Calculated properties

formula & space group & case & method & remark & log10 of the vacancy concentration per host atom required to trap 50% of the O at 100 °C & log10 of the vacancy concentration per host atom required to trap 50% of the O at 400 °C & log10 of the vacancy concentration per host atom required to trap 50% of the O at 800 °C \\
\hline
Ti2CN & I41/amd & one O atom captured by the N monovacancy & RPBE on rescaled r²SCAN geometries & not checked against measurements; the lowest interstitial has a host atom off its site, which may take a high barrier to reach; in the undisturbed crystal it would dissolve less, bind to vacancies much more strongly and perhaps move faster & -65.1 & -36.0 & -22.5 \\
Re (rhenium) & P63/mmc & O bound to a monovacancy & r²SCAN+rVV10 on rescaled r²SCAN geometries & not checked against measurements & -30.3 & -17.0 & -10.8 \\
ZrC (zirconium(IV) carbide) & Fm-3m & one O atom captured by the Zr monovacancy & r²SCAN+rVV10 on rescaled r²SCAN geometries & not checked against measurements; the lone vacancy reconstructs, with host C displaced off the lattice sites & -60.6 & -33.2 & -20.5 \\
TiTaN2 & I41/amd & one O atom captured by the Ti monovacancy & RPBE on rescaled r²SCAN geometries & not checked against measurements; the real crystal is probably full of vacancies, unlike this ideal one & -12.9 & -7.6 & -5.1 \\
Nb2N & P-31m & O trapped at a vacancy of Nb & PBEsol on rescaled r²SCAN geometries & not checked against measurements & -16.9 & -9.8 & -6.5 \\
HfB2 (hafnium diboride) & P6/mmm & one O atom captured by the B monovacancy & PBEsol on rescaled r²SCAN geometries & not checked against measurements & -42.2 & -23.7 & -15.2 \\